crystal	space group	case	theory	remark	result
c-In₂O₃	-	Ti atom occupying an In lattice site (TiIn), C2 site of the In sublattice, net charge +1	r2SCAN	-	on-site IFC of Ti (softest axis) 18.5 eV/Å²; middle eigenvalue of the on-site force-constant matrix of Ti 19.5 eV/Å²; on-site force constant of Ti along the stiffest direction 19.8 eV/Å²
wurtzite AlN alloyed with La at 33.3% of the cation sites	-	(0001) thin film under -2% biaxial strain, one quasirandom Al₃₂La₁₆N₄₈ supercell	LDA	not checked against measurements	√(C_33^D/ρ) 7.10 km/s
initially bare Ge(100), with buckled dimers (p(2×2)), after adsorbing 1.6 Br per nm²	-	1.28 nm² cell	RPBE//r2SCAN+rVV10	r2SCAN+rVV10 missed its lab check on level shifts	surface-modification-induced change in vacuum level relative to the electrostatic potential at the slab center 0.47 eV
Cl at the (112̄1)[11̄00] symmetric tilt grain boundary of hcp Ru	-	Γ = 1/0.84 atoms/nm²	r2SCAN	not checked against measurements; the host has moments that may be an artifact	FS segregation energy with the solute in its most stable site on either fracture surface, substitutional site in bulk Ru as zero (negative = bound) -6.68 eV
aqueous silicon–silicon bond oxidation in the SiH₂(OH)–Si(SiH₃)₃ cluster model of Si with peracetic acid as the oxidizer	-	extra explicit H2O: 3, etchant: 1 mol/L, reaction type: multistep oxidation	r2SCAN-D4/SMD//B3LYP-D4	this method missed its lab check	ΔG_RC relative to isolated reactants (T = 25 °C) 18.8 kJ mol⁻¹; Gibbs free energy of the intermediate (adduct) relative to the separated reactants at 25 °C 48.4 kJ mol⁻¹; Gibbs free energy of TS2 (Si–O bond formation, Si–Si and O–O bond cleavage) relative to the separated reactants at 25 °C 39.1 kJ mol⁻¹; free energy of the product complex with respect to the isolated reactants at 25 °C -472.3 kJ mol⁻¹
BH₃-adsorbed hydroxylated m-ZrO₂ (1̄11) surface, 4.5 bridging OH groups/nm²	-	molecularly adsorbed at 0.75 per nm²	r2SCAN+rVV10	a bond of the surface opens	distortion energy of the surface on adsorption 0.42 eV; adsorbate strain energy (distortion/interaction analysis) 1.18 eV; adsorbate-surface interaction energy E_int at the adsorbed geometry -3.83 eV; nonlocal correlation contribution to the adsorption energy (dispersion) -0.21 eV; zero-point energy change upon adsorption (ΔZPE) 0.16 eV; highest-frequency harmonic mode of the adsorbate 2447 cm-1
amorphous InGaZnO4 (cooled at 3 K/ps)	-	O atom (bonded to 1 In, 1 Ga and 1 Zn at 1.80 to 2.06 Å), defect-free, quenched sample 5	r2SCAN with semicore states	such values missed their lab check; a learned potential made the glass	¹⁷O NMR quadrupolar coupling parameter C_Q 4.54 MHz
Al(C₂H₅)₃F(ads) + TiF₃(ads) → Al(C₂H₅)₂F(ads) + Ti(C₂H₅)F₃(ads) on Al-terminated γ-TiAl(110)	-	-	harmonic transition-state theory on rev-vdW-DF2	this method missed its lab check on barriers; a lower minimum lies just before the saddle	200 °C forward rate constant per site at unit coverages, log10(k/s⁻¹) 5.2; 300 °C forward rate constant per site at unit coverages, log10(k/s⁻¹) 6.5; 400 °C forward rate constant per site at unit coverages, log10(k/s⁻¹) 7.5
wurtzite GaN with B on 8.33% of the cation sites	-	(0001) film at +2% biaxial strain, one quasi-random Ga44B4N48 cell, lowest unconstrained path found for polarization reversal in 48 formula units	r2SCAN+rVV10	-	volume per cation at the transition state 22.53 Å^3; transition-state c/a ratio 1.607; computed energy gap (at the transition state) 2.24 eV
gaseous CoH2Cl⁻	-	quartet, anion of: chlorodihydridocobalt	PBE0-D3(BJ)//ωB97X-D3(BJ)	-	doublet–quartet electronic energy gap (E_D − E_Q) 0.50 eV
Si-site Co at the coincidence heterointerface of CoSi₂(111) (Si termination) with Ti(0001)	-	interfacial area of 0.86 nm² per antisite, 7:12 surface-cell matching, rotated 10.9°, strains of -2.2% and -2.2% applied to Ti	RPBE	the same calculation in r2SCAN missed its lab check; an idealized interface, with no sites tried inside the Ti; the partner has distorted; the interface was relaxed in a higher electronic state; the conductor would break within itself first	per-antisite change in the ideal work of separation (Rice–Wang), CoSi₂ fracture surface, negative if embrittling -0.90 eV
bare TiN(100)	-	reaction Mo(cht)(CO)3 → Mo(cht)(CO)2* + CO* (Mo(cht)(CO)3 = tricarbonyl(cycloheptatriene)molybdenum), 1.16 nm² cell, gas at 10 Pa	transition-state theory on optB88-vdW//r2SCAN+rVV10	r2SCAN+rVV10 missed its lab check on sticking probabilities	log10 of the rate constant of the reverse reaction in s⁻¹ at 250 °C -2.6
aqueous acid attack by H₃O⁺ on cluster-modeled GeO₂ (GeCl₃-OGeH₃) with hydrolytic Ge-O bond rupture	-	1 M etchant, 3 more waters treated explicitly, associative channel	PBE0-D3(BJ)/SMD//B3LYP-D4	this method missed its lab check; the change with temperature is unreliable	log10 of the Eyring rate constant per bond (s⁻¹) at 80 °C and 1 M etchant 1.0; log10 of the Eyring rate constant per bond (s⁻¹) at 160 °C and 1 M etchant 1.2
isolated slab with 2 metal-atom layers built from bulk P21/c Hf₀.₅Zr₀.₅O₂ in the (001) orientation	-	ordered in alternate Hf and Zr planes, lattice relaxed in the film plane, areas from the initial cut, zero adsorbate coverage	HSE06 on r2SCAN+rVV10 geometries	not checked against measurements	relative energy of the parent bulk polymorph, referenced to bulk monoclinic P21/c 0.1 meV per cation
anatase TiO₂ co-doped with 2 In substituting for Ti and 2 interstitial H per 8 formula units	-	stress-free P1 cell, most stable atomic arrangement found, axes from the ideal anatase lattice (a ≤ b), evaluated for a single domain at 0 K with strain clamped	PBEsol	the same calculation in r2SCAN+rVV10 missed its lab check	avg. static dielectric constant κ 41.5; static dielectric constant ε_0 in the a direction 32.3; static κ along the b axis 70.7; static permittivity ε_c 21.6
V_O near the Al₂O₃/Al₀.₂₅Ga₀.₇₅N(0001) interface	-	1.1 Å into the amorphous Al2O3 from interface 2, the N face, (000-1), of Al0.25Ga0.75N against Al2O3, total charge +1, reaction: H in the O vacancy → the vacancy + H on a nearby anion	r2SCAN	one path at one site in one model; not checked against measurements	E_TS − E_IS 2.19 eV
cuprite (Cu₂O)	-	N–N complex (NO–NO), charge -1, D2d symmetry, local vibrational mode: the 2nd highest of 3, 2-fold degenerate	HSE06 at r2SCAN's lattice	its lab check passed, but had no case like this	mode frequency (harmonic) 697 cm-1
Al₂Cu	I4/mcm	Ir atom occupying an Al lattice site (IrAl)	r2SCAN	not checked against measurements	Ir impurity formation energy, referenced to bulk Ir and bulk Al -0.46 eV
gaseous Ti(NCO)4	-	name: tetrakis(isocyanato)titanium	ωB97M-V//ωB97X-D3(BJ)	-	contribution of titanium 3d atomic orbitals to the molecular orbital holding the excess electron in the relaxed anion 74 %; contribution of nitrogen 2p atomic orbitals to the molecular orbital holding the excess electron in the relaxed anion 8 %; contribution of carbon 2p atomic orbitals to the molecular orbital holding the excess electron in the relaxed anion 8 %; contribution of oxygen 2p atomic orbitals to the molecular orbital holding the excess electron in the relaxed anion 6 %; fraction of the relaxed anion's excess-electron orbital outside the occupied free-atom shells 5 %; rms radius of the anion orbital holding the extra electron after geometry relaxation 1.6 Å
bare cubic TaN(100), distorted	-	F atom (bonded to Ta of the surface; F-surface Ta 1.91 Å; one of 2 alike) of reacted NF3 (split into N (on Ta) and 3 × F (on Ta)), coverage 0.65 per nm²	RPBE ΔSCF on r2SCAN+rVV10 geometries	its lab check passed, but had no case like this; the thin slab distorts; the surface is metastable, as it has a lower form; the slab is probably too thin, so it may be 0.4 eV off; other products may be lower	fluorine 1s electron binding energy below the Fermi level after calibration against a single experimental peak 684.11 eV
Mo(NH₃)(OH)* → Mo(NH₃)* + OH* on the Mo/N-terminated β-Mo₂N(001) surface	-	-	rev-vdW-DF2	this method missed its lab check	forward barrier E_a,fwd, referenced to the adsorbed reactant 0.71 eV
diamond cubic Si	Fd-3m	interstitial N next to interstitial O, charge 0, spin 1/2, about Cs symmetry, nucleus: Si with 1 N at 1.75 Å and 3 Si at 2.32 to 2.42 Å, 2.72 Å from the atom with the most spin	r2SCAN on HSE06 geometries	this charge is never the stable one	net spin within the atom's Voronoi cell 0.024 electrons
amorphous In-Ga mixed oxide with a molar In-to-Ga ratio of 2:1	-	O atom (bonded to 3 In and 1 Ga; 3.85 Å from the defect) at an O vacancy holding two H (charge +2; as one H on metal and a hydroxyl; the missing O was bonded to 4 In; nearest metals In at 2.1 Å, In at 2.2 Å, In at 2.3 Å, In at 2.6 Å and In at 3.6 Å)	HSE06 on r2SCAN geometries	such values missed their lab check; a learned potential made the glass	¹⁷O NMR quadrupolar coupling parameter C_Q -1.98 MHz
pristine (010) facet of Pnma NiSi (smallest lattice constant b)	-	surface Ni atom (bonded to 4 Si, and to Cl of the adsorbate; 0.2 Å above the adsorbate-free surface's top heavy atom) beside intact adsorbed TiCl4, surface coverage 0.89 nm⁻²	PBEsol ΔSCF on r2SCAN+rVV10 geometries	its lab check passed, but had no case like this; the thin slab distorts; the surface is metastable, as it has a lower form; may be in another magnetic state; at best metastable, as a reacted form is lower	Ni 2p3/2 CLS relative to the substrate component -0.70 eV
one Re atom on substrate-free monolayer 1H-MoS₂ with a Mo-centred vacancy including three of its first-shell S atoms (cut from the top face)	-	-	r2SCAN+rVV10	not checked against measurements; the atom falls into the opening, which then holds it; a hop in from further out wasn't calculated; leaving the opening costs more	out-of-plane diffusion barrier across the sheet from the top side, from the landing site 0.00 eV; penetration barrier from below, relative to the landing site 0.00 eV
hydroxylated α-Al₂O₃(0001) (15.3 bridging OH/nm²)	-	band of the skeletal bend at Al bonded to six O (mixed with the Al-O stretch of OH bonded to two Al and Mo; Al-O stretch of O bonded to two Al and Mo; one mode per cell) at the reacting site after the step O-H* + O-MoF5* → (O)2MoF4* + HF (earlier: MoF6 binds at O-H and loses F as HF), cell area 1.4 nm²	r2SCAN+rVV10	not checked against measurements; the product may have lower forms; less sure, as it couples to atoms that were held	per-cell infrared absorption intensity for light polarized normal to the surface 5.1 km/mol
dissociation of adsorbed SiFI₃ into SiI₃* and F* on Si-terminated NbSi₂(101̄2)	-	-	harmonic transition-state theory on rev-vdW-DF2	this method missed its lab check on barriers; the path may rise further; only an estimate, as no saddle converged	200 °C forward rate constant, log10(k/s⁻¹) 9.3; 300 °C forward rate constant, log10(k/s⁻¹) 9.8; 400 °C forward rate constant, log10(k/s⁻¹) 10.3; log10 k_b (s⁻¹ per site, unit coverages) at 300 °C 1.6; log10 of the reactive sticking coefficient at 300 °C -1.2
monoclinic HfO2	P21/c	Mo on Hf's site, charge -1, spin 3/2, about C1 symmetry, nucleus: Hf with 7 O at 2.05 to 2.24 Å, 3.16 Å from the atom with the most spin	PBEsol on HSE06 geometries	-	net spin within the atom's Voronoi cell 0.008 electrons
the reaction AlH2(EtCp)* → AlH2* + (EtCp)* on Al/Co-terminated CoAl(110)	-	-	harmonic transition-state theory on RPBE//rev-vdW-DF2	the saddle has no imaginary mode on a rigid slab; may include the slab's own magnetism	200 °C forward rate constant, log10(k/s⁻¹) 9.4; 300 °C forward rate constant, log10(k/s⁻¹) 10.1; 400 °C forward rate constant, log10(k/s⁻¹) 10.6; log10 k_b (s⁻¹ per site, unit coverages) at 300 °C 6.7; log10 of the reactive sticking coefficient at 300 °C 0.0
amorphous In-Ga mixed oxide with a molar In-to-Ga ratio of 1:2	-	random atom, defect-free	r2SCAN ΔSCF	not checked against measurements; a learned potential made the glass	mean Ga 2p core-level binding-energy shift over 4 sites (relative to the Ga mean in the defect-free film) 0.04 eV; Ga 2p core-level shift (CLS) from the mean Ga 2p BE of the defect-free film, minimum across 4 sites -0.12 eV; highest of 4 site-resolved gallium 2p binding-energy shifts, with the gallium mean in the defect-free film taken as zero 0.15 eV; 1-standard-deviation spread of the Ga 2p XPS chemical shift over 4 sites 0.12 eV; mean In 3d core-level binding-energy shift over 4 sites (relative to the In mean in the defect-free film) 0.18 eV; In 3d core-level shift (CLS) from the mean In 3d BE of the defect-free film, minimum across 4 sites -0.11 eV
gas-phase reaction Hf(CH3O)(MeCp)2(CH3) + cyclo[NHSiH2NHSiH2] → Hf(cyclo[NSiH2NHSiH2])(MeCp)2(CH3) + CH3OH	-	second reactant: a molecular model of a silazane ring of two Si; surface modeled: silicon nitride	ωB97X-D3(BJ)	a structure keeps a stray imaginary mode	activation entropy ΔS‡ at 298 K and 1 bar for the singlet pathway from isolated reactants -212.4 J/(mol K); vibrational zero-point component of Δ‡H on the singlet PES referenced to the separated reactants 0.1 kJ mol⁻¹
aluminum adatom on the L1_2-type Al₃Lu(100) face terminated by both aluminum and lutetium	-	bulk-terminated, minimum-surface-energy termination	PBEsol	not checked against measurements	effective energy of formation at 300 °C with respect to the bulk stoichiometric crystal 1.19 eV